With HSE06, we obtain for BaZn2(BO3)2 (P212121) a net magnetic moment μ of 0.00 μ_B/atom.

With r2SCAN+rVV10, we obtain for Ba₂BiInS₅ (Cmc2₁) a net magnetic moment μ of 0.00 μ_B/atom.

With r2SCAN+D4, we obtain for GeSb₄Se₇ (P3̄m1) a net magnetic moment μ of 0.00 μ_B/atom.

Calculations on Hf₂WSi₂ (P4/mbm) with r²SCAN yield a net magnetic moment μ of 0.00 μ_B/atom.

Calculations on BaMg₂O₃ (P3̄m1) with r²SCAN yield a net magnetic moment μ of 0.00 μ_B/atom.

With r²SCAN, we obtain for MgCo7Si16 (Fm-3m) a net magnetic moment μ of 0.00 μ_B/atom.

Calculations on PbMgO₃ (R3c) with r²SCAN yield a net magnetic moment μ of 0.00 μ_B/atom.

With r²SCAN, we obtain for Na₃CaMnN₃ (C2/m) a net magnetic moment μ of 0.00 μ_B/atom.